DFT results

The band of the umbrella of CH3 bonded to N (6 modes per cell) at the reacting site after the step O-H* + Mo(NMe2)4 → O-Mo(NMe2)3* + HNMe2 on α-cristobalite SiO2(101) with 4.9 single silanols per nm² (1.6 nm² cell) was studied in r²SCAN+rVV10 (remark: such values missed their lab check in r2SCAN+rVV10; the product may have lower forms), where its intensity-weighted average harmonic wavenumber equals 1425 cm-1 and its harmonic frequency of the deuterated isotopologue (D replacing H) equals 1078 cm-1.

Within RPBE on r²SCAN geometries, interstitial Hf in amorphous Ir45Ta55 (seeded in the largest open-volume sites and relaxed, site-averaged) (remark: not checked against measurements; a learned potential made the glass) is found to have a solution energy with respect to elemental bulk Hf of 0.36 eV and an E_sol at the saddle point of the easiest hop, referenced to bulk Hf of 1.75 eV.

Within HSE06 on r²SCAN geometries, an O atom (bonded to 2 In, 1 Ga and 1 Zn; 3.45 Å from the defect) at an O vacancy (charge 0; the missing O was bonded to 2 In, 1 Ga and 1 Zn; nearest metals Zn at 1.4 Å, In at 1.8 Å, In at 2.3 Å, Ga at 2.7 Å and Ga at 3.8 Å) in a-In–Ga–Zn–O with cation ratio In:Ga:Zn = 2:3:1 (remark: such values missed their lab check; a learned potential made the glass) is found to have a ¹⁷O quadrupole coupling constant (C_Q) of 3.35 MHz.

The reaction Zn-O + H2 → Zn-H + H-O of one molecule with one Zn-O bond in InGaZnO4 (amorphous) (at one 2.05 Å bond picked for a low transition state, with the attacked Zn bonded to 4 O, and the leaving O to 2 Ga and 2 Zn at angles of 99°, 113° and 126° to the bond, in the product) was studied in r²SCAN+rVV10 (remark: a learned potential made the glass; other bonds change too; reducing the cations instead may be far more favourable), where its d(Zn–O) between the attacked and leaving atoms equals 2.94 Å, its Zn(attacked)–H(attacking, from the molecule) distance equals 1.59 Å, its d(H_attacking–H_transferred) equals 1.62 Å and its r(leaving O···transferred H) equals 1.00 Å.

Within rev-vdW-DF2, the reaction Al(N(CH3)2)(Me-amd)* → Al(Me-amd)* + N(CH3)2* on Al-terminated NiAl(100) (Me-amd: N,N'-dimethylacetamidinate) (remark: this method missed its lab check) is found to have a reaction barrier measured from the adsorbed reactant of 0.90 eV.

Al on Ga's site next to Ca on Ga's site in beta-Ga2O3 in C2/m (charge +1, spin 1, on the Ga site with 6 O at a mean 2.00 Å and the Ga site with 6 O at a mean 2.00 Å, about C1 symmetry, nucleus: Ga with 4 O at 1.80 to 1.90 Å, 1.9 Å from the atom with the most spin) was studied in HSE (remark: the isotropic part lacks core polarization), where its A_iso(⁶⁹Ga) equals -37.8 MHz and its anisotropic part (A∥ − a_iso)/2 of the ⁶⁹Ga hyperfine interaction equals 0.98 MHz.

Within transition-state theory on rev-vdW-DF2//r²SCAN+rVV10, the reaction SiH3* → SiH2* + H* (decomposition of an adsorbed fragment; the group's H moves to a surface Si atom that is three or more bonds from its site, and its Si atom bonds to a surface Si atom that is two bonds from its site) at the two atoms of one dimer (Si-SiH3 and Si-H) on otherwise clean 2×1-reconstructed Si(001) under an in-plane strain of −3.0% (A = 2.22 nm² per surface cell) (remark: r2SCAN+rVV10 missed its lab check on barriers; a state with two lone dangling bonds may have a lower, spin-polarized form) is found to have a log10 of k in 1/s for the activated step at a temperature of 400 °C of 5.1, a log10 of k in 1/s for the activated step at a temperature of 600 °C of 6.6, a log10 of k in 1/s for the activated step at a temperature of 800 °C of 7.6 and a log10 of k in 1/s for the activated step at a temperature of 1000 °C of 8.2.

Cleavage along a (111) plane doped with Ni at Au sites in gold (Au) in Fm-3m (3.39 Ni atoms/nm² (1 per 4 primitive surface cells), charge-neutral supercell, cleaved between atomic layers 2.38 Å apart, Ni on the relaxed cleavage surface) was studied in r²SCAN, where its Bader charge on Ni equals 0.45 e, its minimum Ni-Au distance equals 2.71 Å, its signed perpendicular distance Δz of Ni above the outermost atom of the host equals -0.22 Å and its Ni site moment, m(Ni) equals 0.99 μ_B.